DFT results

wurtzite GaN in P63mc, vacancy of Ga next to a vacancy of N, charge +2, spin 1, about Cs symmetry, nucleus: Ga with 4 N at 1.92 to 1.95 Å, 1.92 Å from the atom with the most spin, mean of 2 alike | r2SCAN on HSE06 geometries (remark: the isotropic part lacks core polarization; in a test radical the isotropic part was over 25% off the all-electron value) | isotropic ⁶⁹Ga hyperfine coupling a -53.7 MHz | axial ⁶⁹Ga hyperfine coupling b (A∥ = a + 2b) -0.45 MHz